With r²SCAN+rVV10, we obtain for the (102) surface of Cu6TaNbTe8 (P-4m2) (remark: perhaps lowered by a distortion) a surface energy of 0.7 J/m2.
Calculations on a Li2Sr2Nb3O10(1 0 1) slab (I4/mmm) with r²SCAN yield a surface energy of 1.1 J/m2.
With r²SCAN+U, we obtain for a double perovskite Tb2NiMnO6(1 1 -3) slab a surface energy of 1.6 J/m2.
With r²SCAN, we obtain for a Sr3MgSi2O8(1 1 -2) slab (C2/c) a surface energy of 1.1 J/m2.
Calculations on a Ti3ON(1 3 1) slab (C2/m) with r²SCAN yield a surface energy of 1.6 J/m2.
Calculations on the (110) surface of Co21Ga2B6 (Fm-3m) with r²SCAN yield a surface energy of 2.5 J/m2.
Calculations on a CaGaN(1 1 0) slab (P4/nmm) with PBEsol yield a surface energy of 0.6 J/m2.
Calculations on a Zr3Ge(1 0 1) slab (P42/n) with r²SCAN yield a surface energy of 1.8 J/m2.
With r²SCAN, we obtain for the (310) surface of A15 Nb3Os (Pm-3n) a surface energy of 2.9 J/m2.
With r²SCAN, we obtain for a Mn3Ni20P6(1 1 1) slab (Fm-3m) a surface energy of 1.7 J/m2.
With r²SCAN, we obtain for the (20-25) surface of Nd4Ti3SnO14 (R-3m) (remark: may be polar) a surface energy of 1.3 J/m2.
Calculations on a PmCd2Sn(1 1 2) slab (P4/mmm) with r²SCAN yield a surface energy of 0.9 J/m2.
Calculations on the (111) surface of Zr4Ir2N (Fd-3m) with r²SCAN yield a surface energy of 2.1 J/m2.
With r²SCAN, we obtain for the (112) surface of Ni6InSi (P4/mmm) a surface energy of 1.8 J/m2.
With r²SCAN, we obtain for a MnMoN2(0 0 1) slab (Pbcm) a surface energy of 1.8 J/m2.
Calculations on an In31OsTe16S32(1 1 -1) slab (Cm) with r²SCAN+rVV10 yield a surface energy of 0.5 J/m2.
Calculations on a Fe8Ni(2 1 0) slab (I4/mmm) with r²SCAN yield a surface energy of 2.6 J/m2.
Calculations on a Cu8Ga(1 1 0) slab (I4/mmm) with r²SCAN+rVV10 yield a surface energy of 1.9 J/m2.
Calculations on a Ba4SrSn11O16(1 0 0) slab (Pm) with r²SCAN yield a surface energy of 0.4 J/m2.
With r²SCAN, we obtain for a (1 1 0) slab of Au9Si2O8(NO3) (P1) (remark: may be polar) a surface energy of 0.1 J/m2.
With r²SCAN, we obtain for a CaIn2O4(2 0 1) slab (Pnma) a surface energy of 1.4 J/m2.
Calculations on a Ba4CdSn11O16(0 0 1) slab (Pm) with r²SCAN yield a surface energy of 0.4 J/m2.
Calculations on a La5Sb4I(0 0 1) slab (Immm) with r²SCAN+rVV10 yield a surface energy of 0.8 J/m2.
Calculations on a B33 TiNi(1 3 0) slab (Cmcm) (no spin) with r²SCAN yield a surface energy of 2.3 J/m2.